Simulation summary

ωB97X-D3(BJ) predicts that gaseous TaCpCl4⁺ (doublet, cation of: tetrachloro(cyclopentadienyl)tantalum) has a smallest Cl-Ta-Cp angle of 110 degrees and a largest Cl-Ta-Cp angle of 112 degrees.